With r²SCAN, we obtain for LaIrAsO in P4/nmm, #129 a PDOS(E_F) of lanthanum 5d orbitals per eV per atom of La of 0.17, a PDOS(E_F) of lanthanum 4f orbitals per eV per atom of La of 0.075, a PDOS(E_F) of iridium 5d orbitals per eV per atom of Ir of 0.36, a PDOS(E_F) of arsenic 4s orbitals per eV per atom of As of 0.007, a PDOS(E_F) of arsenic 4p orbitals per eV per atom of As of 0.33 and a PDOS(E_F) of oxygen 2p orbitals per eV per atom of O of 0.035.
With r²SCAN, we obtain for Pd2PtAu6 in C2/m, #12 a PDOS(E_F) of palladium 4d orbitals per eV per atom of Pd of 0.42, a PDOS(E_F) of platinum 5d orbitals per eV per atom of Pt of 0.40 and a PDOS(E_F) of gold 5d orbitals per eV per atom of Au of 0.089.
Calculations on Ca3AgSn3Bi2 in P-62m, #189 with r²SCAN+rVV10 yield a PDOS(E_F) of calcium 3d orbitals per eV per atom of Ca of 0.30, a PDOS(E_F) of silver 4d orbitals per eV per atom of Ag of 0.078, a PDOS(E_F) of tin 5s orbitals per eV per atom of Sn of 0.098, a PDOS(E_F) of tin 5p orbitals per eV per atom of Sn of 0.50, a PDOS(E_F) of bismuth 6s orbitals per eV per atom of Bi of 0.044 and a PDOS(E_F) of bismuth 6p orbitals per eV per atom of Bi of 0.42.
With r²SCAN, we obtain for Ca6Au5P in Cmmm, #65 a PDOS(E_F) of calcium 3d orbitals per eV per atom of Ca of 0.44, a PDOS(E_F) of gold 5d orbitals per eV per atom of Au of 0.033 and a PDOS(E_F) of phosphorus 3p orbitals per eV per atom of P of 0.12.
Calculations on W2Cr3Ge in R-3m, #166 with r²SCAN yield a PDOS(E_F) of tungsten 5d orbitals per eV per atom of W of 0.78, a PDOS(E_F) of chromium 3d orbitals per eV per atom of Cr of 0.96, a PDOS(E_F) of germanium 4s orbitals per eV per atom of Ge of 0.026 and a PDOS(E_F) of germanium 4p orbitals per eV per atom of Ge of 0.11.
With r²SCAN, we obtain for Nb2InB in P6_3/mmc, #194 a PDOS(E_F) of niobium 4d orbitals per eV per atom of Nb of 0.43, a PDOS(E_F) of indium 5s orbitals per eV per atom of In of 0.006, a PDOS(E_F) of indium 5p orbitals per eV per atom of In of 0.084 and a PDOS(E_F) of boron 2p orbitals per eV per atom of B of 0.021.
With r²SCAN, we obtain for Ba3Cu2Zn4 in P-6m2, #187 a PDOS(E_F) of barium 5d orbitals per eV per atom of Ba of 0.84, a PDOS(E_F) of copper 3d orbitals per eV per atom of Cu of 0.047 and a PDOS(E_F) of zinc 3d orbitals per eV per atom of Zn of 0.005.
With r²SCAN+rVV10, we obtain for LaMgSb2 in P4/nmm a PDOS(E_F) of lanthanum 5d orbitals per eV per atom of La of 0.66, a PDOS(E_F) of lanthanum 4f orbitals per eV per atom of La of 0.090, a PDOS(E_F) of antimony 5s orbitals per eV per atom of Sb of 0.021 and a PDOS(E_F) of antimony 5p orbitals per eV per atom of Sb of 0.17.
With r²SCAN, we obtain for SrMg3Al in P2_1/m, #11 a PDOS(E_F) of strontium 4d orbitals per eV per atom of Sr of 0.79 and a PDOS(E_F) of aluminum 3p orbitals per eV per atom of Al of 0.70.
With r²SCAN, we obtain for Mg2IrAu in Fm-3m a PDOS(E_F) of iridium 5d orbitals per eV per atom of Ir of 0.58 and a PDOS(E_F) of gold 5d orbitals per eV per atom of Au of 0.13.
Calculations on ScMnRu2C in P4/mmm with r²SCAN yield a PDOS(E_F) of scandium 3d orbitals per eV per atom of Sc of 0.12, a PDOS(E_F) of manganese 3d orbitals per eV per atom of Mn of 0.43, a PDOS(E_F) of ruthenium 4d orbitals per eV per atom of Ru of 0.61 and a PDOS(E_F) of carbon 2p orbitals per eV per atom of C of 0.080.
With r²SCAN, we obtain for YPd2F8 in C2/m, #12 a PDOS(E_F) of yttrium 4d orbitals per eV per atom of Y of 0.004, a PDOS(E_F) of palladium 4d orbitals per eV per atom of Pd of 0.42 and a PDOS(E_F) of fluorine 2p orbitals per eV per atom of F of 0.033.
With r²SCAN, we obtain for Mg5PdSn in P4/mmm a PDOS(E_F) of palladium 4d orbitals per eV per atom of Pd of 0.096, a PDOS(E_F) of tin 5s orbitals per eV per atom of Sn of 0.032 and a PDOS(E_F) of tin 5p orbitals per eV per atom of Sn of 0.39.
Calculations on Co3Sb5As in P2/m, #10 with r²SCAN yield a PDOS(E_F) of cobalt 3d orbitals per eV per atom of Co of 0.46, a PDOS(E_F) of antimony 5s orbitals per eV per atom of Sb of 0.016, a PDOS(E_F) of antimony 5p orbitals per eV per atom of Sb of 0.17, a PDOS(E_F) of arsenic 4s orbitals per eV per atom of As of 0.015 and a PDOS(E_F) of arsenic 4p orbitals per eV per atom of As of 0.15.
Calculations on TaV2Pt in Ama2, #40 with r²SCAN yield a PDOS(E_F) of tantalum 5d orbitals per eV per atom of Ta of 0.49, a PDOS(E_F) of vanadium 3d orbitals per eV per atom of V of 1.15 and a PDOS(E_F) of platinum 5d orbitals per eV per atom of Pt of 0.30.
With r²SCAN, we obtain for Y3Pt4Ge13 in Cc a PDOS(E_F) of yttrium 4d orbitals per eV per atom of Y of 0.30, a PDOS(E_F) of platinum 5d orbitals per eV per atom of Pt of 0.18, a PDOS(E_F) of germanium 4s orbitals per eV per atom of Ge of 0.059 and a PDOS(E_F) of germanium 4p orbitals per eV per atom of Ge of 0.17.
With r²SCAN, we obtain for HfZrTiNi2Pd2As4 in Pm, #6 a PDOS(E_F) of hafnium 5d orbitals per eV per atom of Hf of 0.17, a PDOS(E_F) of zirconium 4d orbitals per eV per atom of Zr of 0.18, a PDOS(E_F) of titanium 3d orbitals per eV per atom of Ti of 0.31, a PDOS(E_F) of nickel 3d orbitals per eV per atom of Ni of 0.12, a PDOS(E_F) of palladium 4d orbitals per eV per atom of Pd of 0.067 and a PDOS(E_F) of arsenic 4s orbitals per eV per atom of As of 0.003.
With r²SCAN+rVV10, we obtain for Ba2AuSb2 in C2/m, #12 a PDOS(E_F) of barium 5d orbitals per eV per atom of Ba of 0.046, a PDOS(E_F) of gold 5d orbitals per eV per atom of Au of 0.010, a PDOS(E_F) of antimony 5s orbitals per eV per atom of Sb of 0.010 and a PDOS(E_F) of antimony 5p orbitals per eV per atom of Sb of 0.040.
With r²SCAN, we obtain for V14MoAl in Cmmm, #65 a PDOS(E_F) of vanadium 3d orbitals per eV per atom of V of 0.95, a PDOS(E_F) of molybdenum 4d orbitals per eV per atom of Mo of 0.39 and a PDOS(E_F) of aluminum 3p orbitals per eV per atom of Al of 0.26.
Calculations on NpSiH in Cmcm with r²SCAN yield a PDOS(E_F) of neptunium 6d orbitals per eV per atom of Np of 0.18, a PDOS(E_F) of neptunium 5f orbitals per eV per atom of Np of 0.34, a PDOS(E_F) of silicon 3p orbitals per eV per atom of Si of 0.095 and a PDOS(E_F) of hydrogen 1s orbitals per eV per atom of H of 0.009.
With r²SCAN, we obtain for Ag6Au2Al in C2/m a PDOS(E_F) of silver 4d orbitals per eV per atom of Ag of 0.038, a PDOS(E_F) of gold 5d orbitals per eV per atom of Au of 0.083 and a PDOS(E_F) of aluminum 3p orbitals per eV per atom of Al of 0.38.
With r²SCAN, we obtain for Y2Ag2Si3 in Cmcm, #63 a PDOS(E_F) of yttrium 4d orbitals per eV per atom of Y of 0.43, a PDOS(E_F) of silver 4d orbitals per eV per atom of Ag of 0.051 and a PDOS(E_F) of silicon 3p orbitals per eV per atom of Si of 0.17.
Calculations on Ca3La2Ir3O14 in C2/m with r²SCAN yield a PDOS(E_F) of calcium 3d orbitals per eV per atom of Ca of 0.007, a PDOS(E_F) of lanthanum 5d orbitals per eV per atom of La of 0.002, a PDOS(E_F) of lanthanum 4f orbitals per eV per atom of La of 0.001, a PDOS(E_F) of iridium 5d orbitals per eV per atom of Ir of 0.28 and a PDOS(E_F) of oxygen 2p orbitals per eV per atom of O of 0.049.
Calculations on Ag2PO4 in P2_1/m, #11 with r²SCAN yield a PDOS(E_F) of silver 4d orbitals per eV per atom of Ag of 0.41, a PDOS(E_F) of phosphorus 3p orbitals per eV per atom of P of 0.008 and a PDOS(E_F) of oxygen 2p orbitals per eV per atom of O of 0.22.